Q: What does r²SCAN give for Fe2BaH6 in P6/mmm?
A: The weight fraction released as H2 in the first step is 1.19 %.

Task: estimate the r²SCAN result for Ni2Co3Y(21-30) in P6/mmm.
Answer: surface formation energy 2.05 J m⁻²

Q: What does r2SCAN+DMFT at 600 K give for Ti5Sr5O13 in P-1?
A: The magnetic-ion character at the poorer band edge in DMFT, set to 0 if gapless or if a wide band determines the gap is 0.00 %.

Q: What does r²SCAN give for FePd5As in P4/mmm?
A: The density ρ is 10.27 g/cm³, the decomposition energy (negative if stable) is -20 meV atom⁻¹, the atomization energy per atom is 4.31 eV per atom and the DOS at E_F is 0.26 per eV per atom.